Computed values

When orthorhombic Fe2PtNi (No. 47) is calculated with EAM (force field), the lowest Γ-point phonon frequency excluding acoustic modes (imaginary reported as negative) is 92.72 cm^-1.

We ran PBE+D3(BJ) on hexagonal WTiSe2Te2 (No. 187) and found that its volume per atom is 22.4 Å^3/atom.